Compound	Space group	Case	Method	Distance from hafnium to the furthest atom in its first coordination sphere [Å]	Relative volume change [%]
BaCaHfZrO6	Pmmm	at 6 GPa	DFT-PBEsol	2.039	-3.235